## HfSiTe₄ in #36
vdW-DF-cx results
density ρ: 7.13 g/cm^3
energy relative to the most stable decomposition products: -8 meV per atom

## MoSe₄W in #36
r2SCAN meta-GGA results
density ρ: 6.88 g/cm^3
energy relative to the most stable decomposition products: 8 meV per atom
crystal binding energy relative to isolated atoms: 4.63 eV atom⁻¹

## AgIn15Sn16O56 in R-3m
r2SCAN meta-GGA results
density ρ: 7.16 g/cm^3
energy relative to the most stable decomposition products: 116 meV per atom
crystal binding energy relative to isolated atoms: 4.54 eV atom⁻¹

## FrLiAl4Sb2Te4 in C2
r²SCAN+D4 results
density ρ: 4.62 g/cm^3
energy relative to the most stable decomposition products: 20 meV per atom

## La6UN8 in Fm-3m
r2SCAN meta-GGA results
density ρ: 6.90 g/cm^3
energy relative to the most stable decomposition products: 74 meV per atom

## Hg10Zn6TcO17(OH) in P1
r2SCAN meta-GGA results
density ρ: 8.58 g/cm^3
energy relative to the most stable decomposition products: 184 meV per atom
crystal binding energy relative to isolated atoms: 2.82 eV atom⁻¹
DOS(E_F): 0.10 per eV per atom

## OScSe₂Y in #62
r2SCAN meta-GGA results
density ρ: 5.06 g/cm^3
energy relative to the most stable decomposition products: 0 meV per atom
crystal binding energy relative to isolated atoms: 5.92 eV atom⁻¹

## BO₂Sc₃ in #194
r2SCAN meta-GGA results
density ρ: 4.00 g/cm^3
energy relative to the most stable decomposition products: 255 meV per atom
crystal binding energy relative to isolated atoms: 6.11 eV atom⁻¹
DOS(E_F): 0.49 per eV per atom

## Cu₂Te₄W in #121
r2SCAN meta-GGA results
density ρ: 6.65 g/cm^3
energy relative to the most stable decomposition products: 12 meV per atom
crystal binding energy relative to isolated atoms: 3.64 eV atom⁻¹

## CdLaNbO₇Ti in #74
GGA-PBEsol results
density ρ: 6.05 g/cm^3
energy relative to the most stable decomposition products: 9 meV per atom

## CsCuHg₂Si₂Te₆ in #2
r²SCAN+rVV10 results
density ρ: 5.75 g/cm^3
energy relative to the most stable decomposition products: 58 meV per atom
crystal binding energy relative to isolated atoms: 2.86 eV atom⁻¹

## AcS in #225
r²SCAN+rVV10 results
density ρ: 7.68 g/cm^3
crystal binding energy relative to isolated atoms: 5.79 eV atom⁻¹
DOS(E_F): 0.527 per eV per atom

## Ca9Y2O12 in P-3m1
HSE06 hybrid DFT results
density ρ: 3.65 g/cm^3
energy relative to the most stable decomposition products: 40 meV per atom

## BaCaCdGa₂GeO₈ in #7
r2SCAN meta-GGA results
density ρ: 5.13 g/cm^3
energy relative to the most stable decomposition products: 39 meV per atom
crystal binding energy relative to isolated atoms: 4.93 eV atom⁻¹

## Th3As4 in Pnma
r²SCAN+rVV10 results
density ρ: 8.78 g/cm^3
energy relative to the most stable decomposition products: 164 meV per atom
crystal binding energy relative to isolated atoms: 5.87 eV atom⁻¹
DOS(E_F): 0.07 per eV per atom

## Au₆GaIn₁₇Ni₃ in #157
r2SCAN meta-GGA results
density ρ: 9.48 g/cm^3
energy relative to the most stable decomposition products: 18 meV per atom
crystal binding energy relative to isolated atoms: 3.15 eV atom⁻¹
DOS(E_F): 0.34 per eV per atom

## As₃LiSi₈ in #11
r2SCAN meta-GGA results
density ρ: 2.89 g/cm^3
energy relative to the most stable decomposition products: 23 meV per atom
crystal binding energy relative to isolated atoms: 4.09 eV atom⁻¹

## CrSe₂ (chromium diselenide) in #164
r²SCAN+rVV10 results
density ρ: 5.74 g/cm^3
energy relative to the most stable decomposition products: 43 meV per atom
crystal binding energy relative to isolated atoms: 3.70 eV atom⁻¹
DOS(E_F): 0.49 per eV per atom

## AlC₃LiSi₂ in #36
r2SCAN meta-GGA results
density ρ: 3.00 g/cm^3
energy relative to the most stable decomposition products: 123 meV per atom
crystal binding energy relative to isolated atoms: 5.48 eV atom⁻¹

## BaSe3S4 in P3
r²SCAN+rVV10 results
density ρ: 3.77 g/cm^3
energy relative to the most stable decomposition products: 62 meV per atom
crystal binding energy relative to isolated atoms: 3.43 eV atom⁻¹

## In₂O₁₁Zn₈ in #71
r2SCAN meta-GGA results
density ρ: 6.21 g/cm^3
energy relative to the most stable decomposition products: 88 meV per atom
crystal binding energy relative to isolated atoms: 3.88 eV atom⁻¹

## Au₃Cu₅Te in #63
r2SCAN meta-GGA results
density ρ: 11.84 g/cm^3
energy relative to the most stable decomposition products: 31 meV per atom
crystal binding energy relative to isolated atoms: 3.59 eV atom⁻¹
DOS(E_F): 0.33 per eV per atom

## Au₁₂Cu₃Pt₄ in #176
r2SCAN meta-GGA results
density ρ: 17.96 g/cm^3
energy relative to the most stable decomposition products: 87 meV per atom
crystal binding energy relative to isolated atoms: 3.95 eV atom⁻¹
DOS(E_F): 0.32 per eV per atom

## V3Rh2B4 in Immm
r2SCAN meta-GGA results
density ρ: 7.61 g/cm^3
energy relative to the most stable decomposition products: 70 meV per atom
crystal binding energy relative to isolated atoms: 6.18 eV atom⁻¹
DOS(E_F): 0.63 per eV per atom

## Na3Ir4Si4 in I4/mmm
r2SCAN meta-GGA results
density ρ: 8.13 g/cm^3
crystal binding energy relative to isolated atoms: 5.20 eV atom⁻¹
DOS(E_F): 0.217 per eV per atom

## Cs2PdS in P63/mmc
r2SCAN meta-GGA results
density ρ: 4.75 g/cm^3
crystal binding energy relative to isolated atoms: 2.82 eV atom⁻¹

## CsHf₁₂N₁₅ in #189
r2SCAN meta-GGA results
density ρ: 9.76 g/cm^3
energy relative to the most stable decomposition products: 131 meV per atom
crystal binding energy relative to isolated atoms: 7.01 eV atom⁻¹
DOS(E_F): 0.26 per eV per atom

## Pt₄Y₃ in #148
r2SCAN meta-GGA results
density ρ: 12.12 g/cm^3
energy relative to the most stable decomposition products: -4 meV per atom
crystal binding energy relative to isolated atoms: 6.30 eV atom⁻¹
DOS(E_F): 0.34 per eV per atom

## Ag₂BiGa₂Mg₃Pt₄ in #139
r2SCAN meta-GGA results
density ρ: 11.38 g/cm^3
crystal binding energy relative to isolated atoms: 4.00 eV atom⁻¹
DOS(E_F): 0.345 per eV per atom

## Sn(SeO₄)₂ (tin(IV) selenate) in #147
r²SCAN+rVV10 results
density ρ: 4.44 g/cm^3
energy relative to the most stable decomposition products: 52 meV per atom
crystal binding energy relative to isolated atoms: 3.81 eV atom⁻¹

## AlBBeO₇Y₂ in #4
r2SCAN meta-GGA results
density ρ: 4.44 g/cm^3
energy relative to the most stable decomposition products: -1 meV per atom
crystal binding energy relative to isolated atoms: 6.90 eV atom⁻¹

## B₃Ba₄CaKO₉Te in #140
r2SCAN meta-GGA results
density ρ: 4.59 g/cm^3
energy relative to the most stable decomposition products: 60 meV per atom
crystal binding energy relative to isolated atoms: 5.85 eV atom⁻¹